Computed values

Task: estimate the r²SCAN+rVV10 result for monoclinic V3WO20P4 (space group P2).
Answer: calculated bandgap energy 0.0 eV

Q: What does DFT (r2SCAN) give for orthorhombic ZnTm3N (space group Pnma) (remark: 4f levels left out)?
A: The calculated bandgap energy is 0.0 eV.